Q: What does LDA give for a neutral V_Al center (site 1 of 4) in ordered Ga0.2Al0.8Sb in Cm (30-atom supercell, referenced to the pure elements) (remark: doubtful: it includes the strain energy of another functional's geometry)?
A: The formation energy E_f is 2.97 eV.

Task: estimate the GLLB-SC result for a (100)-oriented film of ordered Ga0.8Al0.2P (film thickness ~9 Å, {310}-oriented with respect to the parent cubic axes).
Answer: calculated E_gap 2.24 eV

Q: What does LDA give for Pb2SeTe in R-3m?
A: The ΔEf is -0.44 eV/atom.

Q: What does HSE06@PBE give for N substituting for O (site 1 of 2) in HfZrSi2O8 in I-4 (1 in 16)?
A: The calculated largest gap near EF is 3.005 eV, the calculated energy gap between occupied and unoccupied states is 2.745 eV, the total magnetic moment per cell is 1 Bohr magnetons and the maximum local spin moment is 0.269 Bohr magnetons.

Q: What does PBEsol give for a Se_I center in CaH12O6I2 in P321 (substitution level 1/4)?
A: The cell parameter a is 8.348 Å, the unit-cell parameter c is 3.930 Å, the mean distance between the dopant and its 6 nearest neighbours is 2.404 Å and the relative change in volume per atom is -3.236 %.

Q: What does r2SCAN give for the (110) surface of NbCo2Al in P4/mmm (4.0 Å film)?
A: The work function is 4.22 eV.

Q: What does HSE06@PBE give for a nanosheet of Cd3Br4Cl2 in P-1 (1L)?
A: The E_vac − E_CBM is 3.56 eV.

Q: What does PBE give for HfTiGe2O8 in I-4m2?
A: The ΔEf is -2.38 eV/atom.

Q: What does PBE give for a nanosheet of ZnAl2P2I2?
A: The cell parameter a is 7.786 Å, the unit cell dimension b is 8.229 Å, the ⟨dNN⟩ is 2.422 Å, the distance between the outermost atomic planes is 3.340 Å and the mean bond length at the Al site for 2-fold coordination is 2.345 Å.

Task: estimate the PBEsol result for the (110) surface of zinc-blende GaBi in F-43m (6.7 Å film).
Answer: ⟨dNN⟩ 2.737 Å, distance between the top and bottom atomic planes of the slab 5.013 Å and closest atom–atom distance 2.731 Å

Task: estimate the PBEsol+D3 result for the GaN(10-10) surface (5.5 Å thin film).
Answer: surface energy 1.96 J/m²

Task: estimate the WC result for the CoCu2(100) surface in I4/mmm (6.1 Å thin film).
Answer: D(E) averaged from about 0.2 eV below to about 0.2 eV above EF 0.860 states/eV per atom, spin polarization near the Fermi level -60.32 % and maximum local spin moment 1.723 Bohr magnetons

Q: What does PBE give for a sheet of NbWS3Se?
A: The work function is 5.89 eV.

Q: What does LDA give for a neutral V_In center (site 2 of 2) in In2GaAlAs4 in R3m (32-atom supercell, referenced to the pure elements) (remark: doubtful: it includes the strain energy of another functional's geometry)?
A: The formation energy E_f is 3.16 eV.

Task: estimate the revPBE result for Sr2SbVO6 in Pm (remark: doubtful).
Answer: D(E) averaged from about 0.4 eV below to about 0.4 eV above EF 0.150 states/eV per atom

Q: What does rVV10 give for a neutral Sn-on-Ge antisite (site 4 of 4) in SnGe4STe4 in Cm (30-atom cell)?
A: The average outward breathing displacement of the defect's nearest neighbours is 0.108 Å and the largest displacement magnitude among host-lattice atoms is 0.113 Å.